{"compound": "amorphous SiO2 with 4.1 OH per nm²", "system": "etch step (*O)SiF3 + HF(g) → *OH + SiF4(g) (HF breaking the last Si-O back bond; once the site has reacted with 2 HF), at a site where one Si atom starts bonded to F at 1.56, F at 1.57, F at 1.57, O at 1.60 Å, 1.45 nm² cell", "method": "ωB97M-V//r2SCAN+rVV10 with a CCSD(T) cluster correction", "remark": "r2SCAN+rVV10 missed its lab check on barriers; a lower path may exist; one patch of a glass that a learned potential made; one site of one small amorphous model; the surface is metastable, as it has a lower form", "intrinsic activation energy (relative to the adsorbed reactant) [eV]": 1.40, "ΔETS (relative to the separated reactants) [eV]": 0.97, "reverse activation energy from the adsorbed products [eV]": 1.27}
{"compound": "Si0.5Ge0.5(100)-(2×1), with one H on each dimer atom", "system": "etch step (*Ge)2(*SiH)GeH + HCl(g) → (*Ge)2(*SiH)GeCl + H2(g) (HCl replacing H), 1.22 nm² cell", "method": "ωB97M-V//r2SCAN+rVV10", "remark": "r2SCAN+rVV10 missed its lab check on barriers; one random arrangement of the alloy", "intrinsic activation energy (relative to the adsorbed reactant) [eV]": 1.29, "ΔETS (relative to the separated reactants) [eV]": 1.07, "reverse activation energy from the adsorbed products [eV]": 1.75, "effective activation energy Ea,eff (largest uphill climb from any state to a later one, desorption included) [eV]": 1.29}
{"compound": "H/Si(001)-(2×1) surface", "system": "reaction GeH3(g) + H* → GeH4(g) (abstraction by a radical) at a surface Si atom, simulation box cross-sectional area: 2.36 nm2", "method": "HSE06-D3(BJ)//r2SCAN+rVV10 with a CCSD(T) cluster correction", "remark": "r2SCAN+rVV10 missed its lab check on barriers; a barrierless path may exist", "Ea (from the adsorbed state) [eV]": 0.23, "ΔETS (vs. separated reactants) [eV]": -0.07, "reverse activation energy relative to the adsorbed products [eV]": 0.38, "maximum rise in energy from any state to a later one on the full reaction and desorption profile [eV]": 0.23}
{"compound": "β-phase Si3N4(0001) covered by 6.0 OH and 6.0 NH per nm²", "system": "reaction N-H* + Hf(OtBu)4 → N-Hf(OtBu)3* + tBuOH (Hf(OtBu)4 = tetrakis(tert-butoxo)hafnium), 1.50 nm² of surface per supercell", "method": "rev-vdW-DF2//r2SCAN+rVV10", "remark": "r2SCAN+rVV10 missed its lab check on barriers; a higher saddle may lie on the way; the slab has a lower form", "Ea from the adsorbed state [eV]": 1.67, "saddle-point energy relative to the isolated reactants [eV]": 0.83}